Calculated properties

PBEsol gives tetragonal BaNiRhP$_{2}$ (No. 119) an E$_{form}$ of -0.91 eV/atom.

PET-MAD-S 1.6 (machine-learned potential) gives tetragonal AuMg$_{4}$ (No. 139) (remark: doubtful: it relaxed to a cell whose proportions differ from the given one's by over 8%) an E$_{form}$ of -0.25 eV/atom.

HSE06 gives SrMgAu2Ga2 (P-3m1) an E$_{form}$ of -0.60 eV/atom.

PET-MAD-S 1.6+D3(BJ) (machine-learned potential) gives rhombohedral ordered Cd$_{0.75}$Zn$_{0.25}$Te (No. 160) an E$_{form}$ of -0.53 eV/atom.

r2SCAN predicts that rhombohedral ordered CuS$_{0.4}$Se$_{0.2}$Te$_{0.4}$ (No. 160) has an E$_{form}$ of -0.15 eV/atom.

r2SCAN predicts that trigonal CsGaAsH (No. 156) has an E$_{form}$ of -0.48 eV/atom.

mBEEF predicts that rhombohedral BaNiCu$_{2}$ (No. 166) has an E$_{form}$ of -0.04 eV/atom.

LDA gives MgB2C2 (Pnnm) an E$_{form}$ of -0.05 eV/atom.

r2SCAN gives Ag2ZnGeS3Te (Cm) an E$_{form}$ of -0.38 eV/atom.

PET-OMAD-S (machine-learned potential) predicts that trigonal Hf$_{2}$Ta$_{3}$VC$_{6}$ (No. 156) has an E$_{form}$ of -0.79 eV/atom.

LDA predicts that BaRuIrAs2 (I-4m2) has an E$_{form}$ of -0.67 eV/atom.

PBEsol predicts that monoclinic LiHgI$_{3}$ (No. 12) has an E$_{form}$ of -0.83 eV/atom.

PET-OMAD-S (machine-learned potential) gives tetragonal Rh$_{5}$Ru (No. 123) an E$_{form}$ of 0.01 eV/atom.

PBEsol predicts that In6AlAs6Bi (R3m) has an E$_{form}$ of -0.14 eV/atom.

MS-PBEl gives Ba2C2Te (C2/m) an E$_{form}$ of -0.81 eV/atom.

HSE06 gives scheelite-type yttrium orthovanadate (No. 88) an E$_{form}$ of -3.12 eV/atom.

PBEsol predicts that trigonal SrPbSO$_{6}$ (No. 149) has an E$_{form}$ of -1.45 eV/atom.

PET-MAD-S 1.6 (machine-learned potential) gives Rb4AuCl3 (Pm-3m) an E$_{form}$ of -1.72 eV/atom.

SOGGA predicts that monoclinic ordered Sr$_{2.5}$Ca$_{0.5}$Ag$_{2}$Hg (No. 12) (remark: doubtful: it includes the strain energy of another functional's geometry) has an E$_{form}$ of -0.28 eV/atom.

rVV10 gives monoclinic ordered Hf$_{0.5}$Zr$_{0.5}$SeTe (No. 12) an E$_{form}$ of -1.03 eV/atom.

HSE06 predicts that W2SiC (Imm2) has an E$_{form}$ of 0.31 eV/atom.

PBEsol gives tetragonal Zr$_{2}$Al (No. 140) an E$_{form}$ of -0.32 eV/atom.

rev-vdW-DF2 predicts that orthorhombic Na$_{2}$PbBr$_{4}$ (No. 65) has an E$_{form}$ of -1.52 eV/atom.

r²SCAN+D3(BJ) predicts that tetragonal ordered Si$_{0.5}$Ge$_{0.5}$S$_{2}$ (No. 88) has an E$_{form}$ of -0.62 eV/atom.